formula	space group	system	method	remark	result	observed
Al1 B1 N2	P-4m2	uniaxial [100] strain of -3%	PET-OMat-S (machine-learned potential)	-	volume 8.0 Å³ per atom	-
Ge1 Si1 Sn2	R3m	-	optB86b-vdW	-	density of states within about 0.2 eV of the Fermi level 0.103 states/eV per atom	-
Mg1 S2 Zn1	P3m1	2 GPa	r²SCAN	-	change in volume -2.716 %	-
Au1 Ca1 Pt2 Y2	I4mm	-	DFT-LDA	-	volume 20.7 Å³ per atom	-
In1 Ni3 Sn2	R32	-	GGA-PBEsol	-	bulk modulus 123 GPa	-
Al1 As3 Ga2	P3m1	biaxially strained by +3.6% in the (0001) plane, cell otherwise fixed	HSE	without LO-TO splitting	top optical phonon 365 cm⁻¹	-
Cd2 Cs2 Sn1 Te4	C2/m	uniaxial [100] strain of -3%	GGA-PBEsol	-	lowest optical phonon at the zone centre (negative if imaginary) 35.31 cm⁻¹; mean electronic relative permittivity 8.396; long-wavelength refractive index (mean over directions) 2.897	-
Cd3 Hg1 O4	Pm-3m	-	r²SCAN	-	volume 13.4 Å³ per atom	-
Al1 As1 S1 Zn1	R3m	(10-10) biaxial strain, ε = +3%	r²SCAN	-	volume 22.1 Å³ per atom	-
Al2 O9 Sr3 Zr1	P-3m1	-	MACE-MPA-0 (machine-learned potential)	-	energy of formation -2.97 eV per atom	-
K2 S1 Sb1 Sc1 Te3	Pm	-	r²SCAN	-	computed band gap 1.66 eV	-
BeCd3Se4	I-42m	-	r²SCAN	-	hole mass (harmonic mean over directions) 0.305 m_e	-
Al1 In1 Zr2	P4/mmm	biaxially strained by +1% in the (100) plane, cell otherwise fixed	HISS	without LO-TO splitting	top optical phonon 299 cm⁻¹	-
β-lutetium pyrosilicate	-	16 GPa	r²SCAN	-	lowest optical phonon at the zone centre (negative if imaginary) 87.04 cm⁻¹; mean electronic relative permittivity 3.187; long-wavelength refractive index (mean over directions) 1.785	Lu2Si2O7 (C2/m): refractive index = 1.74 (Ce-doped)
Cu1 Lu1 O2	R-3m	(10-10) biaxial strain, ε = +1%	r²SCAN	-	lowest optical phonon at the zone centre (negative if imaginary) 112.5 cm⁻¹	-
Al2 Ga1 P3	P3m1	-	r²SCAN	-	lattice constant a 3.865 Å; lattice constant c 9.463 Å; density 2.938 g/cm³; mean distance to the nearest neighbour 2.365 Å; shortest distance from Al to its first shell of neighbours 2.365 Å; longest distance from Al to its first shell of neighbours 2.371 Å	-
Al1 K1 Se2	R-3m	-	HSE	-	computed smallest direct gap 3.054 eV	-
Cd1 Mg2 O3	P4/nmm	-	PET-OMat-S (machine-learned potential)	-	mean lattice thermal conductivity at 300 K 4.477 W/(m K); lattice thermal conductivity across the c axis at 300 K 4.935 W/(m K); lattice thermal conductivity along the c axis at 300 K 3.560 W/(m K); mean lattice thermal conductivity at 300 K with a single isotope of each element 4.519 W/(m K)	-
C6 Si3 Ta2 Ti1	P3m1	-	HSE	-	computed band gap 0.00 eV	-
Al1 Cu1 Hf1 Rh1	F-43m	-	GGA-PBEsol	-	elastic constant C44 55.11 GPa; Drude plasma energy (mean over directions) 4.456 eV; resistivity times mean free path, ρλ (mean over directions) 11.20 10⁻¹⁶ Ω m²; Poisson's ratio (Hill average) 0.390; longitudinal speed of sound in a polycrystal 4.703 km/s; transverse speed of sound in a polycrystal 2.000 km/s	-
B2 Co2 Nb1	I4/mmm	-	GGA-PBEsol	-	volume 9.4 Å³ per atom	-
Hg2 In1 K1 Se4	I222	-	HSE	-	energy of formation -0.66 eV per atom	-
Cu2 Ga1 In1 O4	Pmma	-	TASK	-	computed band gap 1.40 eV	-
Al1 In1 O6 Ti1 Zn1	R3	-	mBEEF	-	volume 10.6 Å³ per atom	-